## Rb₂TiBr₂Cl₄ (space group I4/mmm, tetragonal)
HSE06 hybrid DFT results
remark: doubtful: it includes the strain energy of another functional's geometry
enthalpy of mixing ΔH_mix from the Fm3̄m end members Rb₂TiBr₆ and Rb₂TiCl₆: 1.900 meV/atom